Calculated properties

SrPdTl2 (Cmcm) by r²SCAN => elastic constant C11 62.8 GPa, elastic constant C12 48.8 GPa, elastic constant C13 56.7 GPa, elastic constant C22 58.2 GPa, elastic constant C23 31.4 GPa, elastic constant C33 67.1 GPa
monoclinic NaMnP₂O₇ (P2₁) by r2SCAN+U => electron band mass 14.00 m_e
rhombohedral Ba₃ScUS₆ (R-3c) by HSE06 => calculated energy gap 0.71 eV
CaMg9Zn2 (I41/amd) by r²SCAN => Drude plasma energy ħΩ_p 3.40 eV, RMS Fermi velocity 5.43 ×10⁵ m/s, ρ·λ 25.5 ×10⁻¹⁶ Ω m², ωp,min 3.08 eV, max. plasma freq. 3.55 eV, ρλ along the most favorable axis 24.7 ×10⁻¹⁶ Ω m²